Computed values

Crystal & Case & Method & Remark & Energy at the top of the reaction barrier, taking the isolated uncharged passivated site plus NH$_{3}$ in vacuum as zero [eV] \\
\hline
near-interface As dangling bond back-bonded to one Al, one Ga and one In in Al$_{2}$O$_{3}$/As-terminated In$_{0.5}$Ga$_{0.5}$As(001) & 1.0 Å into the In0.5Ga0.5As from interface 2, the lower As-terminated (001) face of In0.5Ga0.5As against Al2O3, total charge 0, reaction: As-H + NH3 → As-NH2 + H2 & HISS & one path at one site in one model; an end point may not be fully relaxed; more than one step, with one saddle converged; not checked against measurements & 2.56 \\